First-principles data

Experiment gives Cu3Sn (ε) a formation enthalpy of -33 kJ/mol (298 K). r²SCAN gives Cu3Sn in P6_3/mmc a formation energy of 0.03 eV/atom.
MS1 gives Cr3Fe in R-3m (remark: doubtful: it includes the strain energy of another functional's geometry) a formation energy of 0.21 eV/atom.
r²SCAN gives In3AlGaSbAs4 in Cm a formation energy of -0.39 eV/atom.
r²SCAN predicts that Nb2MnPd in P4/mmm has a formation energy of -0.09 eV/atom.
BLYP predicts that RuCoCu2Al6 in P3m1 (remark: doubtful: it includes the strain energy of another functional's geometry) has a formation energy of -0.47 eV/atom.
r²SCAN gives MoW3Rh8 in Cm a formation energy of -0.25 eV/atom.
r2SCAN+D3(BJ) gives TiHf2TaSe8 in C2/m a formation energy of -1.31 eV/atom.
BEEF-vdW gives Cu2Al4AsPSe4 in C222 a formation energy of -0.60 eV/atom.